Computed values

HSE06 hybrid DFT run on bixbyite indium(III) oxide, Al_In center, charge +1, spin 1/2, on the In site with 6 O at a mean 2.19 Å, about C2 symmetry, nucleus: In with 6 O at 2.17 to 2.25 Å, 4.84 Å from the atom with the most spin, mean of 2 alike finished: quadrupolar coupling constant CQ of ¹¹⁵In = 161 MHz, EFG asymmetry parameter η = 0.34, site spin magnetisation (Voronoi-cell integration) = 0.000 electrons
r2SCAN with a full core hole run on amorphous In-Ga-Zn oxide (In:Ga:Zn = 1:2:1), hydroxyl's O at interstitial H (charge +1) (remark: such values missed their lab check; a learned potential made the glass; some sites include a lasting rearrangement of the glass) finished: mean of 15 site-resolved O K-edge NEXAFS onsets (threshold of 0.25 Mb, spectra broadened by 1 eV and calibrated to the experimental peak of ZnO) = 533.70 eV, lowest O K-edge XAS onset energy among 15 sites (at a cross section of 0.25 Mb, broadened by 1 eV, aligned to the experimental ZnO peak) = 533.09 eV, maximum O K-edge absorption onset over 15 sites (cross-section threshold 0.25 Mb, 1 eV broadening, calibrated to the measured ZnO peak) = 534.32 eV, variability (1 SD) of the O K-edge absorption threshold across 15 sites = 0.41 eV, site-averaged O K-edge XANES centroid (15 sites, range 528–548 eV, broadening 1 eV, aligned to the experimental ZnO peak) = 539.48 eV, centroid energy Ec of the O K-edge X-ray absorption spectrum (integration window 528–548 eV, 1 eV broadening, measured ZnO peak as energy calibrant, smallest value for 15 sites) = 539.05 eV
a mean-field microkinetic model on rev-vdW-DF2 (worse than guessing on published processes) run on thermal ALD of RhSi on Si-terminated MnP-type RhSi(011) (axes b < a < c) from [RhCl(CO)2]2, then SiH4, then H2, doses: 10 Pa for 2 s then 100 Pa for 10 s then 100 Pa for 10 s, with 5 s purges (remark: this model missed its lab check; growth from the precursor alone may be false; the model has no sink for the precursor's carbon, so any that stays limits growth; some by-products' volatility is assumed; saturation is unsure, as dense layers rebuild the surface; self-limited growth; the amount may depend on the film's assumed reach) finished: net areal density of Rh atoms added per cycle at 300 °C = 28 atoms/nm², net areal density of Si atoms added per cycle at 300 °C = 37 atoms/nm²
HSE06 on r2SCAN geometries run on amorphous indium zinc oxide with an atomic In:Zn ratio of 1:3, O atom (bonded to 1 In and 3 Zn; 3.37 Å from the defect) at an O vacancy (charge +2; the missing O was bonded to 3 In and 1 Zn; nearest metals In at 2.0 Å, In at 2.2 Å, In at 2.6 Å, Zn at 2.8 Å and Zn at 2.9 Å) (remark: such values missed their lab check; a learned potential made the glass; includes a lasting rearrangement of the glass; the sign means little, as η is near 1) finished: oxygen-17 quadrupolar coupling C_Q = -4.00 MHz
r2SCAN+rVV10 run on cerium-doped Hf0.5Zr0.5O2 in the polar Pca2_1 phase, Ce on 12.5% of cation sites, zero stress, single Hf14Zr14Ce4O64 SQS, single domain, axis 1 ∥ long axis, axis 3 ∥ P (fluorite reference) (remark: not checked against measurements) finished: stiffness coefficient C44 = 86 GPa, stiffness coefficient C55 = 83 GPa, stiffness coefficient C66 = 117 GPa
r2SCAN+rVV10 on rev-vdW-DF2 geometries run on pristine Ni(111), ordered monolayer of the thiol C4H10S (R-SH → RS* + ½ H2, R = butyl) (remark: not checked against measurements; a small difference, which magnifies errors) finished: ΔE per added molecule (3.85 → 4.81 molecules/nm², ΔE < 0 favorable) = -2.0 eV, ΔE per added molecule (4.81 → 5.50 molecules/nm², ΔE < 0 favorable) = -2.1 eV
B2GP-PLYP-D3(BJ)//ωB97X-D3(BJ) run on the gas-phase ion-pair formation e⁻ + AlMePh → AlPh⁺ + CH3⁻ + e⁻ (remark: not checked against measurements) finished: thermochemical threshold at 0 K = 9.38 eV
harmonic transition-state theory on rev-vdW-DF2 run on reaction HiPr-amd* → iPr-amd* + H* on Co(0001), HiPr-amd: N,N'-diisopropylacetamidine, iPr-amd: N,N'-diisopropylacetamidinate (remark: this method missed its lab check on barriers) finished: log10(k1/s⁻¹), forward step, T = 200 °C = 7.4, log10(k1/s⁻¹), forward step, T = 300 °C = 8.5, log10(k1/s⁻¹), forward step, T = 400 °C = 9.3, log10 of the site-normalized backward rate constant in s⁻¹ at unit coverages, 300 °C = 3.5, log10 of the reactive sticking coefficient at 300 °C = -0.1
r2SCAN ΔSCF on HSE06 geometries run on Al-doped HfO2/SiO2 dielectric stack on the (001) surface of silicon, O atom (bonded to 2 Si at 1.60 to 1.67 Å with an angle of 137°; 3.2 Å from the defect's centre; 1.0 Å into the amorphous SiO2 from the Si/SiO2 interface at the channel's lower face) at a Si dangling bond (backed by three Si) (charge -1; 0.4 Å into the Si from the Si/SiO2 interface at the channel's lower face) in a stack (remark: atoms' shifts narrowly missed their lab check; one small model of the interface) finished: change in the same atom's O 1s binding energy on introducing the defect = -0.51 eV
r2SCAN+rVV10 run on amorphous HfO2 with 6.7 OH/nm², reaction O-[C6H11]* + Hf(NMe2)4 → O-Hf(NMe2)3* + [C6H11]NMe2 (Hf(NMe2)4 = tetrakis(dimethylamido)hafnium) at a full inhibitor layer of 3-hexyne (bound by hexyne + H* → C6H11*; 2.5 per nm²), 1.19 nm² supercell (remark: not checked against measurements; one patch of a glass that a learned potential made; the separated products may be too high) finished: ΔEr for non-interacting reactants going to non-interacting products = -0.49 eV
ωB97M-V/SMD//B3LYP-D4 run on second transition state in the aqueous cleavage of the As-O bond of As(OH)2-OAs(OH)2 (a cluster model of the native oxide of a III-V compound of As) by acid hydrolysis with H3O⁺, 3 further explicit waters, etchant at 1 mol/L, associative path; at this point: As-O breaks and H transfer finished: Wiberg bond order (WBO) of the arsenic–oxygen bond to the leaving group = 0.10, central As atomic charge (IAO) = 1.40 e, IAO partial charge of the leaving oxygen atom = -0.84 e
transition-state theory on optB88-vdW//r2SCAN+rVV10 run on bare W(110) surface, NH3 adsorbed on a full inhibitor layer of (dimethylamino)trimethylsilane (bound by SiMe3(NMe2) → SiC5H14N* + ½ H2; 2.0 per nm²), at a gas pressure of 10 Pa, in a 1.48 nm² simulation cell (remark: r2SCAN+rVV10 missed its lab check on layers' densities and losses; includes a rearrangement of the surface) finished: log10 θeq of the intact molecule at 250 °C, neglecting reactions = -8.9
r2SCAN meta-GGA run on amorphous InGaZnO4 (cooled at 3 K/ps), Ga atom (neighbours O at 1.79, 1.81, 1.84 and 1.90 Å; nearest metal Ga at 2.94 Å), defect-free, quenched sample 3 (remark: not checked against measurements; a learned potential made the glass) finished: initial-state contribution to the Ga 1s binding energy shift from the average over Ga atoms in the defect-free film = -0.28 eV
RPBE run on N2 on clean Ti(0001), intact molecule, surface coverage 0.84 nm^-2 (remark: the same calculation in r2SCAN+rVV10 missed its lab check; the slab's magnetism is unchecked) finished: adsorption energy E_ads (negative = exothermic) = -2.96 eV
DFT (PBEsol) run on Ti_6 on clean Ta-terminated θ-TaN(0001), unreacted with the surface (remark: the same calculation in r2SCAN+rVV10 missed its lab check; a larger cell may hold a lower, longer shape) finished: energy of the heaped or upright form less the flat-lying form = 1.33 eV
a collision-limit estimate on PBE0-D3(BJ) run on gas-phase reaction [ZnHMe]2 → 2 ZnHMe (remark: not checked against measurements) finished: upper bound on log10(k∞/s⁻¹) at 200 °C = 12.0, upper bound on log10(k∞/s⁻¹) at 300 °C = 12.9
r2SCAN with HSE06 band edges run on ferroelectric lithium tantalate, Mo_Li center (remark: less sure for a partly filled d or f shell; the host's gap is unsure) finished: (+3/+2) CTL above the VBM = 3.12 eV, (+3/+2) CTL below the CBM = 2.32 eV, (+2/+1) CTL above the VBM = 4.21 eV, (+2/+1) CTL below the CBM = 1.23 eV, (+1/-1) CTL above the VBM = 4.41 eV, (+1/-1) CTL below the CBM = 1.03 eV
DD-PBE0 on HSE06 geometries run on Si (silicon), Au_Si-H_i pair, charge 0, spin 1, about Cs symmetry, nucleus: Si with 4 Si at 2.36 to 2.37 Å, 6.01 Å from the atom with the most spin, mean of 2 alike (remark: the ground state is unsure) finished: site spin magnetisation (Voronoi-cell integration) = 0.032 electrons
HSE06 ΔSCF on r2SCAN geometries run on amorphous In-Ga oxide (In:Ga = 2:1), O atom (neighbours In at 2.08 Å (which has 5 O), In at 2.15 Å (5 O), In at 2.15 Å (5 O), In at 2.42 Å (6 O)), defect-free, quenched sample 1 (remark: not checked against measurements; a learned potential made the glass) finished: O 1s BE shift vs. mean O BE of the defect-free film = -0.23 eV
HSE06 on r2SCAN+rVV10 geometries run on polar orthorhombic (Pca21) ZrO2 with Sr on 3.12% of the cation sites and compensating vacancies on 1.56% of the O sites, (111) film at -1% biaxial strain, one quasi-random Zr31SrO63 cell, uniform polarization reversal with the polar and spacer layers swapping roles (remark: not checked against measurements) finished: energy barrier to polarisation reversal, ΔEb = 40.7 meV per formula unit
DD-PBE0 on HSE06 geometries run on Si2N2O (disilicon dinitride oxide) (Cmc21), Sb_Si center, spin-1/2 center with charge 0 and roughly C1 symmetry finished: spin population summed over all N atoms = 0.35 electrons, spin population summed over all O atoms = 0.25 electrons, spin population summed over all Sb atoms = 0.38 electrons, spin population summed over all Si atoms = 0.02 electrons
r2SCAN-D4//ωB97X-D3(BJ) run on gas-phase ion-pair dissociation e⁻ + PtOCl2 → PtOCl⁺ + Cl⁻ + e⁻ (remark: not checked against measurements; a ground state's spin is unsure) finished: thermochemical threshold at 0 K = 9.20 eV
RPBE on rescaled r2SCAN geometries run on Ag (silver) (Fm-3m), free-standing (111) slab, 0.24 nm thick,, 1 ML, T = 300 K, I ∥ [1-21] (remark: not checked against measurements) finished: conductance per unit width in the ballistic limit = 2.83 G₀/nm, ballistic Landauer conductance per cross-sectional area G/A = 0.902 ×10¹⁵ S/m², Sharvin conductance per unit area relative to the bulk value = 1.09, σ/σ_bulk (same constant τ) = 1.13
PBEsol ΔSCF on r2SCAN+rVV10 geometries run on bare m-ZrO2(001) surface, surface Zr atom (bonded to 6 O; 1.1 Å below the surface's top heavy atom; one of 4 alike) (remark: its lab check passed, but had no case like this; the surface is metastable, as it has a lower form; its calibration, in a metal, may not carry over; less sure for a transition metal in a compound) finished: binding energy Eb of the zirconium 3d5/2 level with respect to the vacuum level on a scale anchored to one measured peak = 186.78 eV